Computed values

Q: What does r2SCAN give for CaCuSr₃ (Pm-3m)?
A: The unscreened free-carrier plasma energy ħω_p is 3.42 eV, the energy of the lowest-lying plasmon is 4.56 eV, the width of the transparency window above the plasmon is 0.00 eV, the plasmonic FOM (−Re ε/Im ε) at 633 nm is 1.7, the solar absorptance αs (opaque) is 33 % and the visible light transmission (VLT) through a 10 nm film is 61 %.

Q: What does r2SCAN give for O₆SbSrTe (P-31c)?
A: The heat of formation is -1.75 eV/atom.

Task: estimate the r2SCAN+rVV10 result for CuIn₅Te₈ (P-42m).
Answer: me* in the ab plane 0.12 m_0 and electron effective mass me* along the c direction 0.19 m_0

Task: estimate the r2SCAN result for Sr4CrN4 (Pnma).
Answer: CBM effective mass 3.60 m_0

Task: estimate the r2SCAN+U result for Mn₇O₁₂Sm (Im-3) (remark: 4f levels left out).
Answer: theoretical bandgap 0.00 eV

Q: What does r2SCAN give for F₂RuY₂ (I4/mmm)?
A: The mean atomic volume is 16.2 Å³/atom.

Q: What does r2SCAN give for Au₅Mg₂Rh (Pbam)?
A: The unscreened free-carrier plasma energy ħω_p is 4.09 eV, the minimum unscreened ħω_p over polarizations is 3.77 eV, the plasmonic FOM (−Re ε/Im ε) at 633 nm is 0.34, the solar absorptance αs (opaque) is 34 %, the visible light transmission (VLT) through a 10 nm film is 22 % and the bandwidth of hyperbolic dispersion is 0.00 eV.

Task: estimate the r2SCAN result for CaSi₄Y₂Zn₄ (Immm).
Answer: mean Bader effective charge QB of Ca 1.37 e, mean Bader effective charge QB of Y 1.66 e, mean Bader effective charge QB of Zn -0.26 e and mean Bader effective charge QB of Si -0.91 e

Task: estimate the r2SCAN result for Ba₃Ge₃In₈ (Immm).
Answer: Ba 5p orbital occupancy per atom 5.9, occupied Ba 5p band centre relative to EF -13.89 eV, In 5s orbital occupancy per atom 1.2, occupied In 5s band centre relative to EF -5.40 eV, In 5p orbital occupancy per atom 2.2 and occupied In 5p band centre relative to EF -2.88 eV

Q: What does r2SCAN give for CaGa₂La (Amm2)?
A: The shortest Ga–Ga distance is 2.63 Å, the shortest Ca–Ga distance is 3.20 Å and the shortest La–Ga distance is 3.22 Å.

Task: estimate the r2SCAN+U result for Ba4Mn3O7(BO3) (Amm2).
Answer: Bader volume averaged over Ba sites 22.0 Å^3, Bader volume averaged over Mn sites 9.0 Å^3, Bader volume averaged over B sites 1.8 Å^3 and Bader volume averaged over O sites 13.6 Å^3

Task: estimate the r2SCAN result for FeGaNiTi (F-43m).
Answer: Ti 3d orbital occupancy per atom 2.9, occupied Ti 3d band centre relative to EF -2.23 eV, Fe 3d orbital occupancy per atom 6.9, occupied Fe 3d band centre relative to EF -1.72 eV, Ni 3d orbital occupancy per atom 8.8 and occupied Ni 3d band centre relative to EF -2.50 eV

Q: What does r2SCAN give for Nd2Ti2O5S2 (I4/mmm)?
A: The S 3p orbital occupancy per atom is 4.7 and the occupied S 3p band center relative to the valence band maximum is -1.62 eV.

Q: What does r2SCAN+U give for B₂CrF₈ (C2/c)?
A: The C11 is 32.3 GPa, the C12 is 14.8 GPa, the C13 is 29.3 GPa, the C22 is 15.4 GPa, the C23 is 12.7 GPa and the C33 is 64.9 GPa.

Q: What does r2SCAN give for HfLi₂MnS₄ (P2/m)?
A: The mean local plus induced spin moment per Mn atom is 5 μ_B.

Q: What does r2SCAN give for S₂Ti₅ (C2/c)?
A: The imaginary part of the interband dielectric function at 3 eV is 14 and the imaginary part of the interband dielectric function at 5 eV is 6.7.

Q: What does r2SCAN give for Ge₂LaPd₂Sc (P-3m1)?
A: The main component Vzz of the EFG tensor at La is -2.89 ×10²¹ V/m², the quadrupole asymmetry parameter for lanthanum is 0.00, the size of the La NMR quadrupolar coupling CQ is 14.4 MHz, the highest NQR transition frequency for La is 3.08 MHz, the main component Vzz of the EFG tensor at Sc is 2.25 ×10²¹ V/m² and the quadrupole asymmetry parameter for scandium is 0.00.

Q: What does r2SCAN+rVV10 give for cadmium indium selenide (P-42m)?
A: The mean Bader effective charge QB of Cd is 0.77 e, the mean Bader effective charge QB of In is 1.13 e and the mean Bader effective charge QB of Se is -0.76 e.

Task: estimate the r2SCAN result for Ag₃AuLa₃ (Imm2).
Answer: La 5d orbital occupancy per atom 2.2, occupied La 5d band centre relative to EF -1.75 eV, La 4f orbital occupancy per atom 0.1, occupied La 4f band centre relative to EF -1.80 eV, Ag 4d orbital occupancy per atom 9.7 and occupied Ag 4d band centre relative to EF -5.11 eV

Task: estimate the r2SCAN result for Al₃Ge₃Hf₂ (P-4m2).
Answer: mean atomic volume 17.0 Å³/atom

Q: What does r2SCAN+U give for CdF₆MoTl (P-31c)?
A: The effective density of states in the valence band at 300 K is 1.4e+20 cm^-3, the VB1–VB2 splitting in the spin channel of the VBM is 0.03 eV and the magnitude of the VBM offset between spin channels is 1.43 eV.

Q: What does r2SCAN give for Y2Au15In2 (R-3m)?
A: The real dielectric function ε1(633 nm) is -11 and the Im(ε) at 633 nm is 12.

Q: What does r2SCAN give for CNb₆P₂ (C2/m)?
A: The heat of formation is -0.80 eV/atom.

Task: estimate the r2SCAN result for CrMnPt₁₄ (P4/mmm).
Answer: electronic density of states at the Fermi level N(EF) 1.21 per eV per atom